Formula & Symmetry & Method & Result \\
\hline
Sr2CoO3Cl & P21/m & r²SCAN+U & electron effective mass for density of states calculations 8.9 m₀; electron effective density of states (Nc) at 300 K 6.7e+20 cm^-3; energy of the next same-spin conduction band above the lowest conduction band 0.02 eV; effective mass (holes) 1.9 m₀; hole density-of-states effective mass 4.4 m₀; N$_{V}$ (300 K) 2.3e+20 cm^-3 \\
Li$_{6}$Zn$_{3}$(BO$_{3}$)$_{4}$ & No. 2 & r2SCAN & electron effective mass for density of states calculations 0.58 m₀; electron effective density of states (Nc) at 300 K 1.1e+19 cm^-3; energy separation between the two lowest conduction bands 1.15 eV; effective mass (holes) 4.3 m₀; hole density-of-states effective mass 7.2 m₀; N$_{V}$ (300 K) 4.9e+20 cm^-3 \\
RbCaVF6 & Imma & r²SCAN+U & electron effective mass for density of states calculations 17 m₀; electron effective density of states (Nc) at 300 K 1.7e+21 cm^-3; energy of the next same-spin conduction band above the lowest conduction band 0.00 eV; energy of the opposite-spin conduction band minimum above the CBM 1.23 eV; effective mass (holes) 7.2 m₀; hole density-of-states effective mass 4.9 m₀ \\
Sr7Ir4O19 & P-1 & r2SCAN & electron effective mass for density of states calculations 16 m₀; electron effective density of states (Nc) at 300 K 1.5e+21 cm^-3; energy of the next same-spin conduction band above the lowest conduction band 0.00 eV; effective mass (holes) 24 m₀; hole density-of-states effective mass 12 m₀; N$_{V}$ (300 K) 1.1e+21 cm^-3 \\
Sc$_{3}$TiO$_{6}$ & No. 2 & r²SCAN+U & electron effective mass for density of states calculations 2.4 m₀; electron effective density of states (Nc) at 300 K 9.3e+19 cm^-3; energy of the next same-spin conduction band above the lowest conduction band 0.06 eV; energy of the opposite-spin conduction band minimum above the CBM 0.18 eV; effective mass (holes) 8.7 m₀; hole density-of-states effective mass 5.9 m₀ \\
CeOCl & No. 129 & r²SCAN+U & electron effective mass for density of states calculations 1.0 m₀; electron effective density of states (Nc) at 300 K 2.5e+19 cm^-3; energy of the next same-spin conduction band above the lowest conduction band 0.19 eV; energy of the opposite-spin conduction band minimum above the CBM 0.48 eV; effective mass (holes) 12 m₀; hole density-of-states effective mass 7.3 m₀ \\
Ti(PO$_{4}$)F & No. 15 & r2SCAN & electron effective mass for density of states calculations 4.5 m₀; electron effective density of states (Nc) at 300 K 2.4e+20 cm^-3; energy separation between the two lowest conduction bands 0.14 eV; effective mass (holes) 5.0 m₀; hole density-of-states effective mass 6.8 m₀; N$_{V}$ (300 K) 4.4e+20 cm^-3 \\
Nd3GaO6 & Cmc21 & r2SCAN & electron effective mass for density of states calculations 0.49 m₀; electron effective density of states (Nc) at 300 K 8.7e+18 cm^-3; energy separation between the two lowest conduction bands 0.74 eV; effective mass (holes) 2.4 m₀; hole density-of-states effective mass 3.7 m₀; N$_{V}$ (300 K) 1.8e+20 cm^-3 \\
Rb$_{4}$Pb$_{9}$ & No. 11 & r2SCAN & electron effective mass for density of states calculations 1.6 m₀; electron effective density of states (Nc) at 300 K 5e+19 cm^-3; energy separation between the two lowest conduction bands 0.00 eV; effective mass (holes) 0.52 m₀; hole density-of-states effective mass 0.88 m₀; N$_{V}$ (300 K) 2.1e+19 cm^-3 \\
ZnNiGaO4 & C2/c & r²SCAN+U & electron effective mass for density of states calculations 1.6 m₀; electron effective density of states (Nc) at 300 K 5.1e+19 cm^-3; energy of the next same-spin conduction band above the lowest conduction band 1.55 eV; effective mass (holes) 1.8 m₀; hole density-of-states effective mass 2.0 m₀; N$_{V}$ (300 K) 6.9e+19 cm^-3 \\
C$_{8}$H$_{10}$Cl$_{2}$O$_{4}$Pb$_{2}$ & No. 14 & r²SCAN+rVV10 & electron effective mass for density of states calculations 2.9 m₀; electron effective density of states (Nc) at 300 K 1.2e+20 cm^-3; energy separation between the two lowest conduction bands 0.06 eV; effective mass (holes) 2.3 m₀; hole density-of-states effective mass 2.3 m₀; N$_{V}$ (300 K) 9e+19 cm^-3 \\
C$_{5}$H$_{16}$CdCl$_{2}$O$_{9}$P$_{2}$ & No. 2 & r²SCAN+rVV10 & electron effective mass for density of states calculations 5.1 m₀; electron effective density of states (Nc) at 300 K 2.9e+20 cm^-3; energy separation between the two lowest conduction bands 0.06 eV; effective mass (holes) 18 m₀; hole density-of-states effective mass 12 m₀; N$_{V}$ (300 K) 1e+21 cm^-3 \\
AgPaVS$_{4}$ & No. 74 & r2SCAN & electron effective mass for density of states calculations 3.9 m₀; electron effective density of states (Nc) at 300 K 1.9e+20 cm^-3; energy of the next same-spin conduction band above the lowest conduction band 0.03 eV; effective mass (holes) 2.8 m₀; hole density-of-states effective mass 3.3 m₀; N$_{V}$ (300 K) 1.5e+20 cm^-3 \\
NaCd$_{2}$ScF$_{8}$ & No. 65 & r2SCAN & electron effective mass for density of states calculations 0.60 m₀; electron effective density of states (Nc) at 300 K 1.2e+19 cm^-3; energy separation between the two lowest conduction bands 1.63 eV; effective mass (holes) 4.4 m₀; hole density-of-states effective mass 12 m₀; N$_{V}$ (300 K) 1.1e+21 cm^-3 \\
RbNiPaS$_{3}$ & No. 63 & r2SCAN & electron effective mass for density of states calculations 21 m₀; electron effective density of states (Nc) at 300 K 2.5e+21 cm^-3; energy separation between the two lowest conduction bands 0.00 eV; effective mass (holes) 3.0 m₀; hole density-of-states effective mass 7.2 m₀; N$_{V}$ (300 K) 4.8e+20 cm^-3 \\
NaCaTmF$_{6}$ & No. 143 & r2SCAN & electron effective mass for density of states calculations 0.57 m₀; electron effective density of states (Nc) at 300 K 1.1e+19 cm^-3; energy separation between the two lowest conduction bands 0.89 eV; effective mass (holes) 8.5 m₀; hole density-of-states effective mass 23 m₀; N$_{V}$ (300 K) 2.8e+21 cm^-3 \\
PdSe$_{2}$ & No. 15 & r2SCAN & electron effective mass for density of states calculations 1.2 m₀; electron effective density of states (Nc) at 300 K 3.1e+19 cm^-3; energy separation between the two lowest conduction bands 0.59 eV; effective mass (holes) 0.62 m₀; hole density-of-states effective mass 1.5 m₀; N$_{V}$ (300 K) 4.6e+19 cm^-3 \\
RbAgNiCl$_{6}$ & No. 149 & r²SCAN+U+rVV10 & electron effective mass for density of states calculations 14 m₀; electron effective density of states (Nc) at 300 K 1.2e+21 cm^-3; energy of the next same-spin conduction band above the lowest conduction band 0.05 eV; effective mass (holes) 6.4 m₀; hole density-of-states effective mass 13 m₀; N$_{V}$ (300 K) 1.1e+21 cm^-3 \\
Cs$_{4}$Zn$_{2}$PbGe & No. 38 & r2SCAN & electron effective mass for density of states calculations 0.32 m₀; electron effective density of states (Nc) at 300 K 4.6e+18 cm^-3; energy separation between the two lowest conduction bands 0.29 eV; effective mass (holes) 1.2 m₀; hole density-of-states effective mass 1.2 m₀; N$_{V}$ (300 K) 3.4e+19 cm^-3 \\
rocksalt LaP & - & HSE06+SOC & electron effective mass for density of states calculations 0.45 m₀; electron effective density of states (Nc) at 300 K 7.6e+18 cm^-3; effective mass (holes) 0.33 m₀; hole density-of-states effective mass 0.54 m₀; N$_{V}$ (300 K) 9.9e+18 cm^-3 \\
Cs$_{2}$LiWF$_{6}$ & No. 59 & r²SCAN+U & electron effective mass for density of states calculations 0.31 m₀; electron effective density of states (Nc) at 300 K 4.4e+18 cm^-3; energy of the next same-spin conduction band above the lowest conduction band 0.95 eV; energy of the opposite-spin conduction band minimum above the CBM 0.47 eV; effective mass (holes) 17 m₀; hole density-of-states effective mass 12 m₀ \\
Rb$_{2}$NiIO$_{6}$ & No. 12 & r2SCAN & electron effective mass for density of states calculations 10 m₀; electron effective density of states (Nc) at 300 K 8.1e+20 cm^-3; energy of the next same-spin conduction band above the lowest conduction band 0.81 eV; hole density-of-states effective mass 22 m₀; N$_{V}$ (300 K) 2.6e+21 cm^-3; ΔE to next VB (same spin) 0.45 eV \\
RbScVCl$_{6}$ & No. 163 & r²SCAN+U+rVV10 & electron effective mass for density of states calculations 19 m₀; electron effective density of states (Nc) at 300 K 2.1e+21 cm^-3; energy of the next same-spin conduction band above the lowest conduction band 0.00 eV; energy of the opposite-spin conduction band minimum above the CBM 0.00 eV; hole density-of-states effective mass 21 m₀; N$_{V}$ (300 K) 2.4e+21 cm^-3 \\
Na$_{2}$PdH$_{4}$ & No. 139 & r2SCAN & electron effective mass for density of states calculations 0.72 m₀; electron effective density of states (Nc) at 300 K 1.5e+19 cm^-3; energy separation between the two lowest conduction bands 3.95 eV; effective mass (holes) 2.2 m₀; hole density-of-states effective mass 4.7 m₀; N$_{V}$ (300 K) 2.6e+20 cm^-3 \\